DFT results

With HSE06+D3(BJ), we obtain for TaPtSe4 (P-3m1) (remark: doubtful: it includes the strain energy of another functional's geometry) a formation energy of -0.6 eV/atom.
With DFT-PBEsol, we obtain for As$_{2}$BGa (Pmc2$_{1}$) a formation energy of -0.1 eV/atom.
Calculations on Co$_{3}$GeMn$_{2}$ (P$\bar{3}$m1) (at 6 GPa) with MACE-MPA-0 (machine-learned potential) yield a volume of 11 Å³/atom.
Calculations on AlCu$_{2}$GaSe$_{4}$ (I$\bar{4}$) with HLE17 yield a calculated band gap of 1.3 eV. In the lab, CuAl0.5Ga0.5Se2 (alloy) shows a band gap of 2.21 eV (single crystal, 10 K, from A exciton series, wavelength-modulated reflectivity).
With DFT-r2SCAN, we obtain for Ir$_{4}$Mg$_{2}$Si$_{4}$Sr (I$\bar{4}$2m) (at 2.5 GPa) a lattice constant a of 6.947 Å, a lattice constant c of 8.033 Å, a density of 8.716 g/cm³, a mean distance to the nearest neighbour of 2.448 Å, a shortest distance from Mg to its first shell of neighbours of 2.810 Å and a longest distance from Mg to its first shell of neighbours of 2.919 Å.
Calculations on KSScSe (R3m) with DFT-PBEsol yield a volume of 24 Å³/atom.
With DFT-PBEsol, we obtain for CdMg$_{2}$O$_{4}$Zn (P3m1) (+2.4% biaxial strain in the (0001) plane, other dimensions held) a mean electron effective mass of 0.23 m_e.
Calculations on Cu$_{4}$Ge$_{2}$MnNiS$_{8}$ (Amm2) with PBEsol+DMFT yield a largest lasting moment of a d shell in the paramagnet of 4.347 μB and a largest instantaneous moment of a d shell of 4.407 μB.
Calculations on Cu$_{4}$MnS$_{5}$ (I$\bar{4}$) (-2% biaxial strain in the (001) plane) with MACE-MPA-0 (machine-learned potential) yield an energy relative to the unstrained cell of 2.288 meV/atom and a mean in-plane stress, positive in tension of -1.010 GPa.
Calculations on Hf3VRh4 (I4/mmm) with HISS yield a density of states within about 0.2 eV of the Fermi level of 0.356 states/eV per atom, a spin polarisation near the Fermi level of 16.32 % and a largest spin moment on one atom of 2.527 μB.
With r2SCAN+rVV10, we obtain for C$_{12}$H$_{12}$Cl$_{4}$N$_{2}$Pd (P$\bar{1}$) (remark: doubtful) a hole mass (harmonic mean over directions) of 2.311 m_e.
Calculations on Au$_{4}$Cd$_{3}$Nb (P4/mmm) (on the lattice of Mg3NbAu4) with PET-MAD-S 1.6 (machine-learned potential) yield an elastic constant C44 of 72.30 GPa, a Poisson's ratio (Hill average) of 0.419, a longitudinal speed of sound in a polycrystal of 3.567 km/s, a transverse speed of sound in a polycrystal of 1.332 km/s and an elastic Debye temperature of 173.6 K.
Calculations on ordered Zr$_{0.25}$Ti$_{0.75}$O$_{2}$ (Pm) (+2.4% uniaxial strain along [010]) with r2SCAN+rVV10 yield a hole mass (harmonic mean over directions) of 1.496 m_e.
With DFT-r2SCAN, we obtain for Ru2CuAl (P4/mmm) a volume of 13 Å³/atom.
With SevenNet-0 (machine-learned potential), we obtain for Cs2InH4F (P4/mmm) a volume of 24 Å³/atom.
With DFT-HSE06, we obtain for Ca$_{2}$InIrO$_{6}$ (C2/m) (on the lattice of Sr2IrInO6) a net magnetic moment of 0.2 μB/atom.
With DFT-r2SCAN, we obtain for AgNb$_{2}$ (P4/nmm) a density of 9.138 g/cm³, a mean distance to the nearest neighbour of 2.832 Å, a lattice constant a of 3.352 Å, a lattice constant c of 9.498 Å and a mean distance from the Ag site to its 14 nearest neighbours of 3.030 Å.
Calculations on C$_{3}$H$_{3}$BrN$_{2}$S$_{3}$ (P2$_{1}$/m) with HSE06+D3 yield a volume of 17 Å³/atom.
Calculations on Ba$_{2}$CoCuN (P4/mmm) with DFT-HSE06 yield an elastic constant C33 of 242.8 GPa, an elastic constant C44 of 17.76 GPa, a Poisson's ratio (Hill average) of 0.285, a longitudinal speed of sound in a polycrystal of 4.085 km/s, a transverse speed of sound in a polycrystal of 2.241 km/s and an elastic Debye temperature of 262.2 K.
With DFT-r2SCAN, we obtain for Ti2Nb2C3 (R-3m) a volume of 12 Å³/atom.
With MACE-MPA-0 (machine-learned potential), we obtain for Nb$_{2}$O$_{9}$Pb$_{3}$Zr (P$\bar{3}$m1) a bulk modulus of 151 GPa.
Calculations on Ag$_{2}$AlCu$_{2}$ (Imm2) with DFT-r2SCAN yield a density of states within about 0.2 eV of the Fermi level of 0.257 states/eV per atom.
Calculations on CsLaSTe (R3m) with HSEsol yield a calculated band gap of 2.2 eV.
Calculations on Ag$_{3}$Pt$_{3}$Ru$_{2}$ (Pmm2) with DFT-r2SCAN yield a density of states within about 0.2 eV of the Fermi level of 0.689 states/eV per atom, a spin polarisation near the Fermi level of -25.26 % and a largest spin moment on one atom of 2.038 μB.